Computed values

DFT (r2SCAN) gives a Ga atom (bonded to 6 O; 3.05 Å from the defect) at interstitial H (charge -1; as H on metal; nearest metals In at 1.8 Å, In at 1.8 Å, Ga at 2.7 Å, Ga at 3.1 Å and In at 3.2 Å) in a-InGaZnO₄ (remark: such values missed their lab check; a learned potential made the glass; usually not the lowest form at this charge) a ⁷¹Ga quadrupolar coupling constant C_Q of -17.8 MHz and an electric field gradient asymmetry parameter of 0.86. DFT (r2SCAN) predicts that Ti_Ga in α-gallium oxide has a shortest Ti–O separation, defect charge +1 of 1.89 Å and a titanium displacement from the lattice site in the +1 charge state of 0.01 Å. DFT (r2SCAN) predicts that interstitial O in a bcc W Σ27 (1 4̄ 1)/(1̄1 4̄ 5) asymmetric GB with 35.4° misorientation (MLFF-screened site, rank 46 out of 88 counting from the most stable, areal solute concentration 0.78 atoms/nm²) (remark: not checked against measurements; it moved off that site as it relaxed) has a segregation energy vs. lowest-energy bulk site in W (E_seg < 0: bound) of -2.33 eV. rev-vdW-DF2 gives the elementary step Ta(NH₂)I* → Ta(NH)I* + H* on the N-terminated (101̄1) surface of ε-phase TaN (remark: this method puts whole depositions too far uphill) an energy of reaction with all species adsorbed separately of -1.01 eV. PBEsol ΔSCF on r2SCAN+rVV10 geometries gives a Hf atom (in Cl3Hf; bonded to 3 Cl, and to 3 O of the surface) of the adsorbed product of the step O-H* + HfCl4 → O-HfCl3* + HCl on hydroxyl-terminated hexagonal La₂O₃(0001) with a surface OH density of 10.0 nm⁻² (areal coverage of 0.83 per square nanometer) (remark: not checked against measurements; one of several forms of this termination; the surface is metastable, as it has a lower form; the product may have lower forms; a little less sure, as it converged slowly; less sure for a transition metal in a compound) a Hf 4f7/2 binding energy shift relative to Hf bonded to 4 Cl in gas-phase HfCl₄ of -4.03 eV. DD-PBE0 on r2SCAN+rVV10 geometries gives Ca-substituted perovskite SrTiO₃ (4 Ca on Sr sites per 8 formula units) (one quasi-random cell, (001) film at -1% biaxial strain, space group Pm) (remark: not checked against measurements; for one orientation of the dopants) a calculated bandgap of 3.66 eV. rev-vdW-DF2//r2SCAN+rVV10 predicts that the reaction HBr(g) → Br(surface) + 1/2 H2(g) on TiN(100) surface carrying 1.4 adsorbed bromine atoms per nm², with no adsorbates beforehand (periodic surface cell, 0.71 nm² in area) (remark: not checked against measurements) has a mean energy of reaction for building up this coverage from zero of -1.75 eV. DD-PBE0 on HSE06 geometries gives C on Si's site next to Sn on Si's site in α-quartz SiO2 (space group P3221) (charge +1, spin 1/2, about C1 symmetry, nucleus: O with 1 Si at 1.67 Å, with the most spin) a ¹⁷O Fermi contact term of -50.7 MHz, an anisotropic ¹⁷O hyperfine coupling constant b (A∥ = a + 2b) of -137 MHz, a CQ(¹⁷O) of -16.2 MHz and a net spin within the atom's Voronoi cell of 0.953 electrons.